Computed values

bare Ru(0001) against amorphous Si<sub>3</sub>N<sub>4</sub> having 4.3 NH<sub>2</sub> and 4.3 NH sites per nm², initial uptake of bis(ethylcyclopentadienyl)ruthenium after the inhibitor trimethylamine (100 Pa; a full layer wherever it stays), precursor pressure of 10 Pa by transition-state theory on rev-vdW-DF2//r²SCAN+rVV10 (no better than guessing on published processes) (remark: this method missed its lab check on sticking probabilities; first steps on ideal surfaces, not a film's selectivity; one patch of a glass that a learned potential made; the slab has a lower form; this approach missed its lab check on selectivity; uptake on Ru(0001) is rough; uptake on Si3N4 is rough) → log10 of the ratio of the uptake rate on Ru(0001) to that on Si<sub>3</sub>N<sub>4</sub> at 150 °C 14.1, log10 of the ratio of the uptake rate on Ru(0001) to that on Si<sub>3</sub>N<sub>4</sub> at 250 °C 11.4, log10 of the ratio of the uptake rate on Ru(0001) to that on Si<sub>3</sub>N<sub>4</sub> at 350 °C 9.5